First-principles data

Q: What does r2SCAN+rVV10 give for the reaction SbH3(g) → SbH2* + H* (dissociative adsorption; SbH2 goes to the In atom and H to the P atom) at the two atoms of one dimer (bare In and bare P) on InP(001)-2×4 mixed-dimer surface, clean (2.77 nm² cell)?
A: The length of the new Sb-In bond in the product is 2.82 Å and the length of the new H-P bond in the product is 1.42 Å.